Calculations on Li2La2Ge3 (Cmcm) with GGA-PBE yield a ρ of 5.53 g/cm3, a ΔE vs. competing phases of -9 meV per atom, a cohesive energy (E_coh) of 4.00 eV/atom and an electronic density of states at the Fermi level N(E_F) of 0.19 per eV per atom.
With r²SCAN, we obtain for Mo2Au6AlC (Pmm2) a ΔH_f of -0.04 eV/atom.
Calculations on K2NiAs2 (Cmcm, no. 63) with r2SCAN+rVV10 yield a ΔH_f of -0.53 eV/atom.
Calculations on GdAlSi (P-6m2, no. 187) with r²SCAN yield a net spin moment of 0.00 Bohr magnetons per atom.
Calculations on TaNiAs (Pnma, no. 62) with r²SCAN yield a volume per atom of 14.0 Å³/atom.
Calculations on TlCu2Se2(103) (I4/mmm, no. 139) with GGA-PBE yield a workfunction of 4.74 eV.
With r2SCAN+rVV10, we obtain for Pb2HfGeO6 (R3) a ΔH_f of -2.18 eV/atom.
With RPBE, we obtain for LaMgSn(210) (Pnma, no. 62) a DFT-RPBE adsorption energy E_ad of molecularly adsorbed N2 of -1.00 eV.